Relaxed structures from a DFT study of these cases:
- a C vacancy with added 3 H near the interface of SiO2 on the polar faces of 4H-SiC
- a C vacancy near the interface of SiO2 on the polar faces of 4H-SiC

They can include metastable forms and reference structures, such as a clean host or a free molecule. Learned potentials proposed many of the starting structures, and made any amorphous part.

A periodic cell (C90H11O63Si120, charge -1), relaxed in r2SCAN:
284
Lattice="11.0972 0 0 -0.4268 11.089 0 -0.8096 0.6209 25.9901" pbc="T T T"
C 4.063 4.635 0.492
C 4.932 1.634 0.63
C 3.173 7.624 0.611
C 10.853 0.107 0.745
C 7.964 1.038 0.717
C 1.887 2.38 0.739
C 0.973 5.3 0.712
C 6.162 6.861 0.681
C 8.28 9.023 0.685
C 2.319 10.558 0.738
C 10.015 3.05 0.766
C 7.035 3.888 0.756
C 9.185 6.065 0.797
C 0.184 8.286 0.784
C 5.306 9.813 0.764
Si 3.626 2.897 1.22
Si 2.755 5.853 1.158
Si 6.599 2.173 1.329
Si 5.742 5.129 1.28
Si 7.856 7.319 1.34
Si 4.881 8.083 1.318
Si 1.896 8.816 1.327
Si 7.036 10.317 1.255
Si 4.035 11.04 1.344
Si 1.461 0.659 1.362
Si 0.606 3.577 1.367
Si 8.739 4.317 1.374
Si -0.224 6.583 1.421
Si 9.986 9.496 1.364
Si 9.636 1.361 1.478
C 3.62 2.898 3.141
C 2.752 5.845 3.106
C 1.47 0.666 3.239
C 6.599 2.149 3.212
C 0.618 3.607 3.241
C 8.738 4.357 3.242
C 5.732 5.111 3.175
C 7.878 7.317 3.219
C 4.882 8.068 3.197
C 1.905 8.803 3.211
C 10.003 9.519 3.243
C 7.039 10.307 3.171
C 4.037 11.032 3.218
C 9.607 1.384 3.308
C -0.22 6.571 3.272
Si 6.176 0.424 3.839
Si 3.186 1.176 3.837
Si 5.313 3.386 3.822
Si 2.337 4.129 3.8
Si 7.44 5.592 3.845
Si 4.451 6.338 3.813
Si 1.497 7.072 3.841
Si 6.595 8.568 3.827
Si 3.608 9.299 3.845
Si 0.214 1.894 3.908
Si 8.308 2.632 3.868
Si 10.446 4.843 3.88
Si 9.584 7.803 3.88
Si 0.622 10.026 3.87
Si 8.73 10.749 3.887
C 6.177 0.412 5.723
C 3.188 1.171 5.732
C 8.314 2.633 5.738
C 5.317 3.38 5.715
C 2.335 4.135 5.7
C 7.443 5.593 5.734
C 4.456 6.338 5.715
C 1.492 7.076 5.734
C 6.593 8.562 5.724
C 3.609 9.29 5.729
C 0.207 1.897 5.78
C 10.442 4.852 5.756
C 9.586 7.808 5.76
C 0.626 10.031 5.762
C 8.729 10.754 5.765
Si 6.608 2.139 6.335
Si 3.601 2.906 6.344
Si 1.49 0.67 6.402
Si 9.586 1.395 6.382
Si 0.639 3.632 6.374
Si 8.729 4.36 6.37
Si 5.731 5.105 6.36
Si 2.761 5.846 6.375
Si -0.216 6.58 6.37
Si 7.867 7.325 6.363
Si 4.888 8.062 6.367
Si 1.911 8.799 6.386
Si 10.015 9.533 6.397
Si 7.02 10.276 6.39
Si 4.04 11.008 6.351
C 6.612 2.128 8.195
C 3.592 2.911 8.219
C 0.642 3.635 8.248
C 8.728 4.354 8.242
C 5.727 5.102 8.243
C -0.214 6.587 8.243
C 7.864 7.329 8.235
C 4.04 10.999 8.226
C 1.492 0.676 8.289
C 9.585 1.392 8.251
C 2.756 5.847 8.268
C 4.891 8.06 8.259
C 1.914 8.804 8.272
C 10.018 9.539 8.277
C 7.021 10.278 8.278
Si 4.883 1.663 8.726
Si 9.161 6.108 8.835
Si 7.88 0.915 8.922
Si 1.912 2.414 8.927
Si 10.038 3.11 8.855
Si 6.99 3.84 8.855
Si 4.025 4.612 8.921
Si 1.051 5.352 8.912
Si 6.166 6.822 8.899
Si 3.191 7.57 8.919
Si 0.206 8.307 8.906
Si 8.303 9.044 8.909
Si 5.316 9.783 8.928
Si 2.354 10.532 8.93
Si -0.65 11.27 8.915
H 4.935 1.636 10.189
C 10.039 3.098 10.713
C 6.974 3.783 10.703
C 9.159 6.102 10.683
C 7.918 0.897 10.825
C 1.875 2.446 10.828
C 4.004 4.647 10.823
C 1.042 5.355 10.819
C 6.171 6.8 10.794
C 3.193 7.581 10.823
C 0.208 8.302 10.793
C 8.314 9.031 10.801
C 5.336 9.75 10.824
C 2.388 10.539 10.811
C -0.636 11.275 10.804
Si 8.705 4.328 11.121
Si 1.516 0.686 11.411
Si 5.766 5.05 11.397
Si -0.261 6.569 11.401
Si 7.883 7.286 11.395
Si 1.922 8.828 11.424
Si 10.029 9.546 11.401
Si 7.034 10.268 11.441
Si 9.602 1.421 11.456
Si 0.584 3.637 11.459
Si 2.751 5.866 11.46
Si 4.908 8.049 11.469
H 3.941 1.417 11.566
Si 6.578 2.038 11.581
H 5.089 2.616 11.573
Si 3.53 2.976 11.621
Si 4.141 11.033 11.602
C 8.735 4.331 12.849
C 1.5 0.686 13.278
C 5.813 5.064 13.291
C -0.282 6.542 13.304
C 7.904 7.267 13.295
C 1.885 8.803 13.305
C 10.026 9.561 13.275
C 7.03 10.271 13.337
C 9.6 1.45 13.438
C 0.56 3.636 13.42
C 2.774 5.866 13.375
C 4.921 8.043 13.419
C 6.669 2.164 13.523
C 4.029 10.94 13.523
C 3.552 2.959 13.586
Si 7.639 5.434 13.818
Si 8.376 2.88 13.937
Si 10.197 4.805 13.863
Si 4.549 6.29 13.934
Si 1.421 7.086 13.906
Si 9.599 7.818 13.857
Si 0.63 10.053 13.893
Si 8.736 10.778 13.937
Si 6.182 0.409 14.021
Si 3.178 1.148 14.007
Si 0.236 1.878 13.995
Si 5.357 3.404 14.017
Si 6.663 8.521 13.969
Si 2.226 4.214 14.093
Si 3.56 9.204 14.073
C 8.759 4.438 15.177
H 1.26 7.159 15.355
O 9.539 7.95 15.494
O 0.668 10.216 15.548
O 2.954 1.027 15.644
O 4.758 6.163 15.576
O 6.985 8.558 15.611
O 8.737 10.519 15.577
O 5.669 11.433 15.648
O 0.425 1.665 15.667
O 5.531 3.64 15.654
O 1.917 4.529 15.703
O 3.31 8.89 15.687
Si 8.481 9.008 16.137
Si 1.522 0.549 16.238
H 8.757 4.504 16.261
Si 5.161 4.926 16.552
H 10.391 1.756 17.082
Si 2.365 5.136 17.136
Si 6.224 0.726 17.185
O 2.41 6.75 17.177
Si 3.069 8.233 17.151
O 7.437 1.782 17.343
O 3.848 4.564 17.432
O 6.236 5.314 17.697
O 8.73 8.956 17.714
O 4.88 1.446 17.765
O 4.536 8.17 17.824
O 1.2 11.511 17.846
O 10.017 1.554 17.954
O 6.079 10.41 17.963
O 2.097 9.118 18.104
Si 8.603 2.161 18.388
O 1.478 4.566 18.369
O 8.707 3.783 18.531
O 8.938 6.486 18.723
Si 5.561 9.055 18.686
Si 8.375 7.992 18.954
Si 1.469 10.34 18.955
O 6.766 8.06 19.099
Si 4.554 2.207 19.159
O 2.989 2.585 19.309
Si 5.865 5.042 19.286
O 5.478 3.481 19.434
Si 8.688 5.08 19.5
Si 1.876 3.685 19.679
O 0.052 10.025 19.659
O 8.168 1.459 19.785
H 4.814 5.921 19.791
O 4.81 9.522 20.029
O 0.524 2.979 20.233
O 7.217 5.227 20.163
O 2.484 10.692 20.196
O 4.975 1.151 20.305
O 9.04 8.597 20.288
O 9.797 4.869 20.653
Si 4.039 10.762 20.693
Si 10.084 9.701 20.824
O 2.432 4.637 20.902
Si 8.665 1.173 21.286
Si -0.526 3.605 21.311
O 9.251 10.995 21.328
O 9.507 2.485 21.748
O 1.05 6.703 21.747
O -0.232 9.035 22.079
O 7.343 0.932 22.211
Si 1.645 5.253 22.183
O 4.501 10.676 22.246
O 0.398 4.232 22.513
Si 0.193 7.642 22.751
Si 5.618 11.528 23.071
O 9.962 6.8 23.191
O 2.525 5.529 23.513
O 5.229 1.586 23.834
O 1.141 7.917 24.041
O 8.834 4.461 24.084
O 4.091 3.704 24.205
O 2.624 1.578 24.347
O 9.777 2.035 24.309
O 5.082 5.989 24.296
O 3.937 8.179 24.253
O 6.677 8.249 24.259
O 2.387 10.112 24.317
O 8.708 10.378 24.316
O 6.16 10.655 24.305
O 0.001 11.235 24.315
Si 9.59 5.878 24.459
Si 3.677 5.181 24.602
Si 4.071 2.21 24.741
Si 5.324 7.513 24.806
Si 2.443 8.559 24.755
Si 7.318 9.67 24.825
Si 1.5 11.316 24.888
Si 9.636 11.625 24.874
Si 8.803 3.123 25.032
O 7.454 2.138 25.306
O -0.093 5.667 25.27
O 8.546 6.765 25.337
H 0.995 3.013 25.634
H 6.258 4.499 25.652
H -0.648 8.86 25.679
H 4.464 10.443 25.662

A periodic cell (C90H11O63Si120, net moment 1 μB), relaxed in r2SCAN:
284
Lattice="11.0972 0 0 -0.4268 11.089 0 -0.8096 0.6209 25.9901" pbc="T T T"
C 4.064 4.634 0.493
C 4.932 1.633 0.63
C 3.174 7.623 0.612
C 10.853 0.106 0.744
C 7.964 1.037 0.716
C 1.887 2.379 0.74
C 0.974 5.299 0.711
C 6.162 6.861 0.683
C 8.28 9.022 0.686
C 2.32 10.556 0.739
C 10.015 3.048 0.766
C 7.036 3.887 0.757
C 9.186 6.064 0.798
C 0.186 8.285 0.786
C 5.307 9.812 0.765
Si 3.627 2.896 1.216
Si 2.756 5.852 1.154
Si 6.599 2.172 1.326
Si 5.742 5.128 1.277
Si 7.857 7.318 1.338
Si 4.881 8.082 1.316
Si 1.898 8.815 1.325
Si 7.037 10.316 1.251
Si 4.036 11.039 1.341
Si 1.461 0.657 1.359
Si 0.606 3.576 1.363
Si 8.74 4.316 1.37
Si -0.222 6.582 1.42
Si 9.986 9.495 1.362
Si 9.637 1.36 1.474
C 3.621 2.897 3.143
C 2.753 5.844 3.107
C 1.471 0.664 3.24
C 6.6 2.148 3.213
C 0.619 3.606 3.241
C 8.739 4.357 3.242
C 5.733 5.11 3.176
C 7.879 7.316 3.221
C 4.883 8.067 3.2
C 1.907 8.802 3.215
C 10.004 9.517 3.245
C 7.04 10.306 3.173
C 4.038 11.031 3.22
C 9.609 1.383 3.309
C -0.218 6.57 3.275
Si 6.177 0.423 3.836
Si 3.187 1.174 3.832
Si 5.314 3.386 3.817
Si 2.338 4.128 3.795
Si 7.441 5.591 3.841
Si 4.452 6.337 3.809
Si 1.499 7.07 3.838
Si 6.595 8.568 3.824
Si 3.609 9.299 3.844
Si 0.215 1.893 3.903
Si 8.31 2.631 3.862
Si 10.447 4.842 3.876
Si 9.585 7.802 3.877
Si 0.623 10.024 3.866
Si 8.73 10.748 3.883
C 6.178 0.412 5.727
C 3.188 1.169 5.733
C 8.317 2.633 5.737
C 5.318 3.379 5.716
C 2.336 4.134 5.701
C 7.444 5.593 5.736
C 4.457 6.338 5.718
C 1.495 7.073 5.737
C 6.594 8.562 5.727
C 3.61 9.292 5.737
C 0.209 1.895 5.78
C 10.445 4.85 5.757
C 9.587 7.806 5.762
C 0.626 10.028 5.764
C 8.729 10.753 5.767
Si 6.612 2.14 6.324
Si 3.601 2.904 6.334
Si 4.04 11.012 6.35
Si 1.489 0.668 6.394
Si 9.588 1.394 6.375
Si 0.641 3.629 6.369
Si 8.732 4.359 6.363
Si 5.732 5.104 6.353
Si 2.764 5.843 6.372
Si -0.214 6.577 6.366
Si 7.867 7.324 6.359
Si 4.889 8.061 6.363
Si 1.911 8.796 6.381
Si 10.014 9.53 6.393
Si 7.02 10.276 6.386
C 9.587 1.392 8.25
C 6.621 2.132 8.189
C 3.592 2.905 8.214
C 8.732 4.356 8.244
C 5.728 5.102 8.245
C -0.211 6.583 8.244
C 7.864 7.329 8.238
C 4.04 11.006 8.244
C 1.49 0.672 8.29
C 0.645 3.631 8.25
C 2.761 5.839 8.276
C 4.89 8.06 8.262
C 1.914 8.798 8.276
C 10.016 9.536 8.279
C 7.019 10.28 8.285
Si 4.896 1.672 8.719
Si 10.042 3.109 8.85
Si 6.996 3.845 8.836
Si 9.164 6.11 8.831
Si 7.884 0.92 8.91
Si 1.914 2.409 8.92
Si 4.031 4.596 8.914
Si 1.053 5.348 8.91
Si 6.165 6.822 8.893
Si 3.191 7.562 8.917
Si 0.202 8.302 8.902
Si 8.3 9.044 8.905
Si 5.312 9.781 8.921
Si 2.344 10.525 8.915
Si -0.654 11.267 8.909
H 4.944 1.883 10.165
C 10.041 3.099 10.714
C 6.976 3.816 10.699
C 9.159 6.11 10.683
C 7.925 0.915 10.827
C 1.873 2.432 10.834
C 4.029 4.588 10.836
C 1.046 5.347 10.823
C 6.167 6.802 10.794
C 3.193 7.559 10.828
C 0.195 8.293 10.794
C 8.3 9.038 10.802
C 5.317 9.754 10.829
C 2.339 10.517 10.807
C -0.645 11.27 10.803
Si 8.725 4.346 11.122
Si 1.487 0.681 11.418
Si 5.765 5.062 11.41
Si -0.261 6.564 11.406
Si 7.881 7.291 11.398
Si 1.897 8.793 11.43
Si 10.019 9.542 11.404
Si 7.029 10.275 11.446
H 5.583 1.076 11.483
Si 9.616 1.421 11.458
H 4.041 1.524 11.538
Si 0.582 3.634 11.464
Si 2.755 5.84 11.471
Si 4.905 8.036 11.475
Si 6.717 2.154 11.576
Si 3.496 2.958 11.646
Si 4.019 10.91 11.584
C 8.734 4.335 12.851
C 1.49 0.684 13.281
C 5.813 5.074 13.296
C -0.286 6.542 13.309
C 7.9 7.272 13.297
C 1.879 8.8 13.308
C 10.019 9.562 13.276
C 7.022 10.281 13.34
C 9.596 1.454 13.444
C 0.559 3.635 13.425
C 2.774 5.862 13.381
C 4.917 8.048 13.423
C 6.659 2.183 13.496
C 4.019 10.953 13.488
C 3.551 2.958 13.588
Si 7.639 5.442 13.823
Si 8.382 2.89 13.948
Si 10.197 4.807 13.869
Si 4.547 6.295 13.946
Si 1.416 7.081 13.915
Si 9.595 7.821 13.863
Si 0.62 10.05 13.901
Si 8.733 10.78 13.945
Si 6.179 0.416 14.017
Si 3.164 1.147 14.015
Si 0.232 1.879 14.007
Si 5.352 3.42 14.022
Si 6.66 8.525 13.976
Si 2.219 4.218 14.108
Si 3.553 9.199 14.078
C 8.75 4.439 15.181
H 1.258 7.157 15.363
O 9.534 7.953 15.496
O 6.062 0.39 15.632
O 2.953 1.013 15.644
O 4.765 6.167 15.58
O 6.982 8.566 15.612
O 0.659 10.215 15.551
O 8.731 10.522 15.579
O 0.43 1.667 15.671
O 5.532 3.645 15.652
O 1.908 4.531 15.709
O 3.308 8.91 15.686
Si 8.479 9.011 16.149
Si 1.517 0.544 16.251
H 8.744 4.498 16.266
Si 5.161 4.929 16.563
H 10.399 1.784 17.107
Si 2.36 5.143 17.146
Si 6.218 0.74 17.185
O 2.411 6.757 17.163
Si 3.069 8.242 17.156
O 7.442 1.782 17.33
O 3.843 4.565 17.425
O 6.236 5.316 17.702
O 8.732 8.96 17.719
O 4.879 1.459 17.768
O 4.538 8.171 17.813
O 6.072 10.409 17.927
O 1.198 11.512 17.853
O 10.013 1.555 17.964
O 2.096 9.126 18.102
Si 8.597 2.164 18.394
O 1.474 4.577 18.375
O 8.699 3.787 18.527
O 8.934 6.489 18.718
Si 5.561 9.062 18.676
Si 8.375 7.994 18.961
Si 1.465 10.34 18.967
O 6.765 8.067 19.09
Si 4.548 2.215 19.167
O 2.983 2.593 19.302
Si 5.865 5.048 19.297
O 5.474 3.489 19.436
Si 8.689 5.083 19.501
Si 1.872 3.69 19.686
O 0.047 10.02 19.659
O 8.154 1.458 19.783
H 4.813 5.931 19.79
O 4.808 9.537 20.011
O 0.521 2.981 20.233
O 7.219 5.233 20.167
O 2.48 10.692 20.203
O 4.967 1.158 20.309
O 9.035 8.597 20.294
O 9.8 4.872 20.648
Si 4.037 10.767 20.696
Si 10.08 9.702 20.83
O 2.431 4.64 20.905
Si 8.659 1.175 21.286
Si -0.528 3.607 21.313
O 9.249 11 21.324
O 9.499 2.49 21.742
O 1.05 6.706 21.749
O -0.233 9.038 22.083
O 7.34 0.931 22.212
Si 1.642 5.256 22.187
O 4.505 10.67 22.244
O 0.395 4.234 22.514
Si 0.192 7.645 22.754
Si 5.618 11.525 23.074
O 9.961 6.802 23.191
O 2.523 5.53 23.517
O 5.226 1.581 23.834
O 1.139 7.919 24.045
O 8.833 4.461 24.085
O 4.092 3.703 24.205
O 2.62 1.58 24.349
O 9.777 2.034 24.307
O 5.083 5.987 24.299
O 3.938 8.178 24.254
O 6.679 8.246 24.26
O 2.392 10.114 24.318
O 8.709 10.376 24.316
O 6.16 10.653 24.309
O 0.001 11.231 24.315
Si 9.59 5.879 24.458
Si 3.678 5.18 24.6
Si 4.069 2.209 24.739
Si 5.325 7.511 24.805
Si 2.444 8.559 24.754
Si 7.319 9.668 24.824
Si 1.501 11.315 24.886
Si 9.636 11.623 24.871
Si 8.803 3.122 25.029
O 7.453 2.136 25.308
O -0.093 5.665 25.271
O 8.549 6.767 25.34
H 0.996 3.011 25.634
H 6.258 4.498 25.653
H -0.645 8.859 25.681
H 4.464 10.441 25.663

A periodic cell (C90H11O63Si120, net moment 1 μB), relaxed in r2SCAN:
284
Lattice="11.0972 0 0 -0.4268 11.089 0 -0.8096 0.6209 25.9901" pbc="T T T"
C 4.064 4.634 0.493
C 4.932 1.633 0.63
C 3.174 7.623 0.612
C 10.853 0.106 0.744
C 7.964 1.037 0.716
C 1.887 2.379 0.74
C 0.974 5.299 0.711
C 6.162 6.861 0.683
C 8.28 9.022 0.686
C 2.319 10.557 0.739
C 10.015 3.048 0.766
C 7.035 3.887 0.757
C 9.186 6.064 0.798
C 0.185 8.285 0.786
C 5.306 9.812 0.765
Si 3.626 2.897 1.216
Si 2.756 5.853 1.153
Si 6.599 2.172 1.326
Si 5.742 5.128 1.277
Si 7.857 7.318 1.338
Si 4.881 8.082 1.316
Si 1.897 8.815 1.325
Si 7.037 10.316 1.251
Si 4.035 11.039 1.341
Si 1.461 0.658 1.359
Si 0.606 3.576 1.363
Si 8.74 4.316 1.37
Si -0.223 6.582 1.42
Si 9.986 9.495 1.362
Si 9.637 1.36 1.474
C 3.621 2.897 3.143
C 2.753 5.844 3.107
C 1.471 0.665 3.24
C 6.6 2.148 3.213
C 0.618 3.606 3.241
C 8.739 4.357 3.242
C 5.733 5.11 3.176
C 7.879 7.316 3.221
C 4.883 8.067 3.2
C 1.907 8.802 3.214
C 10.004 9.518 3.245
C 7.039 10.306 3.172
C 4.038 11.031 3.22
C 9.608 1.383 3.309
C -0.219 6.57 3.274
Si 6.177 0.424 3.835
Si 3.186 1.174 3.832
Si 5.314 3.386 3.817
Si 2.338 4.128 3.795
Si 7.441 5.591 3.841
Si 4.452 6.337 3.809
Si 1.499 7.07 3.838
Si 6.595 8.568 3.824
Si 3.609 9.299 3.843
Si 0.215 1.893 3.903
Si 8.309 2.631 3.862
Si 10.447 4.842 3.876
Si 9.585 7.802 3.877
Si 0.622 10.024 3.866
Si 8.73 10.748 3.883
C 6.177 0.412 5.727
C 3.187 1.169 5.733
C 8.317 2.633 5.736
C 5.317 3.379 5.716
C 2.336 4.134 5.701
C 7.444 5.593 5.736
C 4.457 6.338 5.718
C 1.495 7.073 5.737
C 6.594 8.562 5.727
C 3.61 9.292 5.736
C 0.209 1.895 5.78
C 10.445 4.85 5.757
C 9.587 7.806 5.762
C 0.626 10.028 5.764
C 8.729 10.753 5.767
Si 6.612 2.14 6.324
Si 3.601 2.904 6.334
Si 4.04 11.012 6.35
Si 1.489 0.668 6.394
Si 9.588 1.394 6.374
Si 0.641 3.63 6.369
Si 8.732 4.359 6.362
Si 5.732 5.104 6.353
Si 2.764 5.843 6.372
Si -0.214 6.577 6.366
Si 7.867 7.324 6.359
Si 4.888 8.061 6.363
Si 1.911 8.796 6.381
Si 10.014 9.53 6.393
Si 7.019 10.276 6.386
C 9.587 1.392 8.25
C 6.621 2.132 8.189
C 3.592 2.905 8.214
C 8.732 4.356 8.244
C 5.728 5.102 8.245
C -0.211 6.583 8.244
C 7.863 7.329 8.237
C 4.04 11.006 8.244
C 1.49 0.672 8.29
C 0.645 3.631 8.25
C 2.761 5.839 8.276
C 4.89 8.06 8.262
C 1.913 8.798 8.276
C 10.016 9.536 8.279
C 7.019 10.28 8.285
Si 4.896 1.672 8.719
Si 10.041 3.109 8.85
Si 6.996 3.846 8.836
Si 9.163 6.11 8.831
Si 7.884 0.92 8.91
Si 1.914 2.409 8.92
Si 4.031 4.596 8.914
Si 1.053 5.348 8.91
Si 6.165 6.822 8.893
Si 3.191 7.562 8.917
Si 0.202 8.302 8.902
Si 8.3 9.044 8.905
Si 5.312 9.782 8.921
Si 2.344 10.525 8.915
Si -0.654 11.267 8.908
H 4.945 1.881 10.165
C 10.041 3.099 10.714
C 6.976 3.816 10.699
C 9.159 6.111 10.683
C 7.925 0.915 10.827
C 1.873 2.432 10.834
C 4.029 4.588 10.836
C 1.046 5.347 10.823
C 6.167 6.802 10.794
C 3.193 7.559 10.828
C 0.194 8.293 10.794
C 8.3 9.038 10.802
C 5.317 9.754 10.829
C 2.339 10.517 10.807
C -0.645 11.27 10.803
Si 8.725 4.346 11.122
Si 1.487 0.681 11.418
Si 5.765 5.063 11.41
Si -0.261 6.564 11.406
Si 7.88 7.291 11.398
Si 1.897 8.793 11.43
Si 10.019 9.542 11.404
Si 7.029 10.276 11.446
H 5.583 1.075 11.484
Si 9.616 1.421 11.458
H 4.04 1.524 11.538
Si 0.582 3.634 11.464
Si 2.754 5.84 11.471
Si 4.905 8.037 11.475
Si 6.716 2.155 11.576
Si 3.496 2.958 11.646
Si 4.019 10.91 11.584
C 8.734 4.335 12.851
C 1.49 0.684 13.281
C 5.813 5.074 13.296
C -0.286 6.542 13.309
C 7.9 7.272 13.297
C 1.879 8.8 13.308
C 10.019 9.563 13.276
C 7.022 10.281 13.34
C 9.596 1.454 13.444
C 0.559 3.635 13.425
C 2.774 5.862 13.381
C 4.917 8.048 13.423
C 6.659 2.184 13.495
C 4.019 10.953 13.488
C 3.551 2.958 13.588
Si 7.639 5.442 13.823
Si 8.382 2.89 13.948
Si 10.197 4.807 13.869
Si 4.547 6.295 13.946
Si 1.416 7.081 13.915
Si 9.595 7.821 13.863
Si 0.62 10.05 13.901
Si 8.733 10.781 13.944
Si 6.179 0.416 14.017
Si 3.164 1.147 14.015
Si 0.232 1.879 14.007
Si 5.352 3.42 14.021
Si 6.66 8.525 13.976
Si 2.219 4.218 14.108
Si 3.553 9.2 14.078
C 8.75 4.439 15.18
H 1.258 7.157 15.363
O 9.534 7.953 15.496
O 6.061 0.392 15.632
O 2.953 1.013 15.644
O 4.765 6.167 15.58
O 6.982 8.566 15.612
O 0.66 10.216 15.551
O 8.731 10.522 15.579
O 0.43 1.667 15.671
O 5.532 3.645 15.651
O 1.908 4.531 15.709
O 3.308 8.911 15.686
Si 8.479 9.011 16.149
Si 1.517 0.544 16.251
H 8.744 4.498 16.266
Si 5.162 4.929 16.563
H 10.398 1.781 17.106
Si 2.36 5.143 17.146
Si 6.218 0.74 17.184
O 2.413 6.757 17.161
Si 3.068 8.242 17.156
O 7.442 1.783 17.33
O 3.843 4.564 17.425
O 6.237 5.316 17.701
O 8.735 8.96 17.719
O 4.879 1.455 17.771
O 4.537 8.173 17.815
O 6.076 10.408 17.924
O 1.199 11.512 17.853
O 10.012 1.553 17.964
O 2.093 9.124 18.101
Si 8.597 2.163 18.394
O 1.474 4.578 18.375
O 8.701 3.786 18.527
O 8.935 6.488 18.717
Si 5.564 9.063 18.675
Si 8.377 7.993 18.96
Si 1.465 10.339 18.967
O 6.766 8.066 19.087
Si 4.549 2.215 19.168
O 2.984 2.594 19.302
Si 5.866 5.048 19.296
O 5.476 3.488 19.435
Si 8.69 5.083 19.501
Si 1.872 3.69 19.686
O 0.047 10.023 19.66
O 8.153 1.457 19.783
H 4.814 5.931 19.79
O 4.815 9.542 20.011
O 0.521 2.981 20.232
O 7.22 5.233 20.166
O 2.483 10.689 20.201
O 4.965 1.16 20.313
O 9.036 8.596 20.293
O 9.8 4.872 20.649
Si 4.039 10.767 20.696
Si 10.08 9.702 20.83
O 2.431 4.64 20.905
Si 8.658 1.174 21.286
Si -0.528 3.606 21.313
O 9.247 10.998 21.325
O 9.499 2.489 21.741
O 1.049 6.705 21.75
O -0.233 9.038 22.083
O 7.339 0.932 22.212
Si 1.642 5.255 22.187
O 4.506 10.668 22.245
O 0.395 4.233 22.514
Si 0.192 7.644 22.754
Si 5.617 11.525 23.074
O 9.961 6.802 23.191
O 2.523 5.529 23.517
O 5.225 1.58 23.834
O 1.139 7.919 24.044
O 8.832 4.461 24.085
O 4.094 3.703 24.206
O 2.62 1.581 24.349
O 9.776 2.033 24.307
O 5.083 5.987 24.298
O 3.938 8.178 24.254
O 6.679 8.246 24.26
O 2.391 10.114 24.318
O 8.709 10.376 24.316
O 6.16 10.653 24.309
O 0.001 11.232 24.315
Si 9.59 5.879 24.458
Si 3.678 5.18 24.6
Si 4.069 2.209 24.739
Si 5.325 7.512 24.805
Si 2.444 8.559 24.753
Si 7.319 9.668 24.824
Si 1.5 11.315 24.886
Si 9.636 11.623 24.871
Si 8.803 3.122 25.029
O 7.453 2.136 25.307
O -0.094 5.665 25.271
O 8.549 6.767 25.34
H 0.995 3.011 25.634
H 6.258 4.498 25.653
H -0.646 8.859 25.681
H 4.464 10.441 25.663
